Crystal, Space group, Case, Method, Remark, Electron effective mass m* [m_0]
Pb₄P₂S₅Te₂, "R3̄m, rhombohedral", -, r²SCAN+rVV10, doubtful: the gap is so narrow that the bands may be inverted, 0.21
K₃MoF₆, "Fm3̄m, cubic", -, PBE, -, 0.58
Sn₃V₂O₈, -, "ultrathin sheet, in-plane ε_xx = ε_yy = +2.4%", PBEsol, -, 1.25
ordered Sn₀.₅Ge₀.₅AlO₃, "R3, rhombohedral", +1.2% biaxial strain parallel to (0001), PBEsol, -, 0.70
InBAl₂As₄, "Pm, monoclinic", "-2.4% [100] uniaxial strain, lateral dimensions fixed", rev-vdW-DF2, doubtful, 0.38
Sn2S3Se, Imm2, -, GLLB-SC, -, 0.42
GaBP₂, "P4̄m2, tetragonal", -, r2SCAN, -, 0.26
Si₂GeO₆, "C222, orthorhombic", "+2% [100] uniaxial strain, lateral dimensions fixed", PBEsol+D3, -, 1.47
Al₃As₂Sb, "Cm, monoclinic", -, r²SCAN+D4, -, 0.32
KCNTe, "Pbcm, orthorhombic", -, LAK, -, 0.89
ordered Cd₀.₈Zn₀.₂Se, "Imm2, orthorhombic", -, LDA, -, 0.04
ordered Ge₀.₅Si₀.₅O₂, "C2, monoclinic", "-1.5% [001] uniaxial strain, lateral dimensions fixed", PBE+D3(BJ), -, 0.64
PbZrO₂Se, "P4/mmm, tetragonal", 20 GPa, PBEsol, "doubtful: the cells may differ in a second way, such as a distortion that only some of them made, so their differences needn't come from the stated change", 0.18
SnZnO2, P4mm, -, vdW-DF, -, 0.38
SnSi2O6, C222, -, PBEsol, -, 0.62
ordered PbZr₀.₅Hf₀.₅O₃, "Pm, monoclinic", -, LDA, doubtful, 0.33